{"formula": "tetragonal LaRu2As2", "sg": "I4/mmm", "case": "(001) slab, a half layer of La termination above As", "xc": "r²SCAN", "electron work function [eV]": 2.19}
{"formula": "CaMn4Al8", "sg": "I4/mmm", "case": "(101) surface, ending in Al over Al and Mn2Al2", "xc": "r²SCAN", "electron work function [eV]": 4.29}
{"formula": "cubic SrPd3O4", "sg": "Pm-3n", "case": "(110) slab, a half layer of SrO2 termination above Pd", "xc": "r²SCAN", "electron work function [eV]": 3.73}
{"formula": "tetragonal Sc5SiTe4", "sg": "I4/m", "case": "(100) slab, Te termination above Sc", "xc": "r²SCAN", "electron work function [eV]": 3.32}
{"formula": "tetragonal CuHg2GaSe4", "sg": "I-4", "case": "(110) slab, Se termination above CuHg", "xc": "r2SCAN+rVV10", "electron work function [eV]": 5.25}
{"formula": "cubic Ti4P3", "sg": "I-43d", "case": "(110) slab, P termination above TiP", "xc": "r²SCAN", "electron work function [eV]": 4.48}
{"formula": "CaCu5-type lanthanum pentanickel", "sg": "P6/mmm", "case": "(0001) slab, LaNi2 termination above 3 Ni", "xc": "r²SCAN", "electron work function [eV]": 3.46, "experiment": "LaNi5 (phase not stated): work function 3.47 eV (1200 to 1450 K, thermionic, at maximum emission current, thermionic emission)"}
{"formula": "Ca3Cu4Al2", "sg": "C2/m", "case": "(001) surface, ending in Ca over Cu", "xc": "r²SCAN", "electron work function [eV]": 2.67}
{"formula": "tetragonal La2Sc2Sn2O", "sg": "I4/mmm", "case": "(101) slab, La termination above Sn", "xc": "r²SCAN", "electron work function [eV]": 2.67}
{"formula": "monoclinic Sr3BiO6", "sg": "P21/c", "case": "(001) slab, a half layer of O termination above O and SrBi", "xc": "r²SCAN", "electron work function [eV]": 5.08}
{"formula": "Sc2MgPd4Al", "sg": "P4/mmm", "case": "(101) surface, ending in half a plane of Pd over 2 Sc, 2 Pd and MgAl", "xc": "r²SCAN", "electron work function [eV]": 3.54}
{"formula": "Sc5RuGa4", "sg": "P4/mmm", "case": "(100) surface, ending in 5 Sc over RuGa4", "xc": "r²SCAN", "electron work function [eV]": 3.52}
{"formula": "orthorhombic Ba2YCu3O7 (yttrium barium cuprate)", "sg": "Pmmm", "case": "(100) slab, Ba2YO2 termination above Cu3O5", "xc": "r²SCAN", "electron work function [eV]": 1.42, "experiment": "Ba2YCu3O7 (Pmmm): work function 6.1 eV (approximate)"}
{"formula": "L21 TbAg2In", "case": "(111) slab, a half layer of In termination above Ag", "xc": "r²SCAN", "electron work function [eV]": 4.40}
{"formula": "tetragonal GdFe4Al8", "sg": "I4/mmm", "case": "(101) slab, Al termination above Al and Fe2Al2", "xc": "r²SCAN", "electron work function [eV]": 4.23}
{"formula": "hexagonal ScTaN2", "sg": "P63/mmc", "case": "(10-10) slab, Ta (out of TaN2) termination above 2 N (out of TaN2) and 2 Sc", "xc": "r²SCAN", "electron work function [eV]": 3.36}
{"formula": "La2Ni2Al", "sg": "C2/c", "case": "(100) surface, ending in La over Ni", "xc": "r²SCAN", "electron work function [eV]": 2.33}
{"formula": "antiperovskite Y3SnC", "case": "(111) slab, C termination above Y3Sn", "xc": "r²SCAN", "electron work function [eV]": 4.11}
{"formula": "tetragonal Y2AgAu3Al4", "sg": "P-4m2", "case": "(100) slab, YAu2Al2 termination above YAgAuAl2", "xc": "r²SCAN", "electron work function [eV]": 4.27}
{"formula": "L12 Ag3In", "case": "(110) slab, AgIn termination above 2 Ag", "xc": "r²SCAN", "electron work function [eV]": 4.21}
{"formula": "monoclinic SrRhSb", "sg": "P21/c", "case": "(100) slab, Sr termination above Sb", "xc": "r2SCAN+rVV10", "electron work function [eV]": 2.89}
{"formula": "CaCu5-type LaCu5", "sg": "P6/mmm", "case": "(10-11) surface, ending in half a plane of Cu over Cu and Cu", "xc": "r²SCAN", "electron work function [eV]": 4.19}
{"formula": "B2 CaPd", "case": "(111) slab, Ca termination above Pd", "xc": "r²SCAN", "electron work function [eV]": 2.42}
{"formula": "triclinic Ag6BiF12", "sg": "P-1", "case": "(001) slab, Ag termination above F and AgF", "xc": "r²SCAN", "electron work function [eV]": 6.45}